Calculated properties

With HSE06 hybrid DFT, we obtain for cesium strontium fluoride (CsSrF3) [Pm-3m] a calculated direct band gap of 8.39 eV. With r2SCAN meta-GGA, we obtain for Cd2MgLi [I4/mmm] a net magnetization of 0.00 μB per atom. Calculations on Y2PbO2 [I4/mmm] with r2SCAN meta-GGA yield a transport spin polarization (negative if minority spins dominate) of 0.0 %. Calculations on ThPbSe [P4/nmm] with GGA-PBEsol yield an electron-phonon resistivity at 300 K of 11.3 μΩ-cm. With GGA-PBE, we obtain for C14 zirconium dialuminide [P6_3/mmc] a net magnetization of 0.00 μB per atom. Calculations on IrLi [P-6m2] with r2SCAN meta-GGA yield a calculated Eg of 0.00 eV. With GGA-PBEsol, we obtain for Na2BeC2N4 [Pn-3m] a calculated density of 1.53 g/cc. With GGA-PBEsol, we obtain for half-Heusler MgCuSb [F-43m] a calculated density of 5.95 g/cc and a Fermi-level density of states of 0.14 per eV per atom. With r2SCAN meta-GGA, we obtain for Rh5Ba2B4 [Fmmm] a mean atomic volume of 15.1 Å³ per atom. With r2SCAN, of the electrons alone, at long wavelengths, we obtain for Sr3As11P3 [P21] an optical index n of 3.159 and a linear birefringence of 0.274. With r2SCAN+rVV10, we obtain for mercuric bromide (HgBr2) [I-42d] a net magnetization of 0.00 μB per atom. With r2SCAN meta-GGA, we obtain for BiTl2IBr4 [Pnma] an optical dielectric constant of 5.72. With r2SCAN+rVV10, we obtain for In2LaI5 [P2_1/m] a calculated density of 5.25 g/cc, an E_hull (compound itself excluded from the hull) of 42 meV atom⁻¹ and a cohesive energy of 3.20 eV/atom. Calculations on OsReV3 [R3m] with r2SCAN meta-GGA yield a net magnetization of 0.00 μB per atom. With r2SCAN meta-GGA, we obtain for V3ScSm2O12 [I4_1/amd] a mean atomic volume of 13.3 Å³ per atom. Calculations on InNdS2 [R-3m] (no spin) with r2SCAN+rVV10 yield a calculated density of 4.94 g/cc. Calculations on AgScS2 [C2] with r2SCAN meta-GGA (remark: without LO-TO splitting) yield a maximum zone-center phonon frequency (no LO-TO splitting) of 320 cm^-1. Calculations on IrRu2LaSi2 [Cmmm] with r2SCAN meta-GGA yield a net magnetization of 0.00 μB per atom. With r2SCAN meta-GGA, we obtain for ScKTe2 [P3m1] an optical dielectric constant of 6.48. With r2SCAN meta-GGA, we obtain for LiPS2 [Cc] a net magnetization of 0.00 μB per atom. Calculations on ZrN2 [I4/mcm] with r2SCAN meta-GGA yield a ΔHf of -0.95 eV/atom. With r2SCAN+D4, we obtain for GaTeI [Pnnm] a calculated density of 5.06 g/cc and an E_hull (compound itself excluded from the hull) of -29 meV atom⁻¹. In the lab, GaTeI (phase not stated) shows a density of 4.75 g/cm³. With r2SCAN meta-GGA, we obtain for Ni2CaSrP2 [P6_3/mmc] an electron-phonon resistivity at 300 K of 18.1 μΩ-cm. With GGA-PBEsol, we obtain for AuSb8 [P-3m1] (wavelength: 633, thickness: 10) a smallest eigenvalue of the plasma frequency tensor of 3.56 eV, a ratio of the second-largest to the largest principal plasma energy of 1, a reflectance at 633 nm of 83 %, a LSPR quality factor −ε′/ε″ (λ = 633 nm) of 1.30, a L* of 93 and a redness (a*) of 0.00.